Simulation summary

Within r2SCAN-D4//ωB97X-D3(BJ), the gas-phase ligand exchange NbH3Cp2 + SiH2Cl2 → NbH2Cp2Cl + SiH3Cl (remark: not checked against measurements) is found to have an enthalpy change from reactants to products at 298 K of 15.7 kJ mol⁻¹.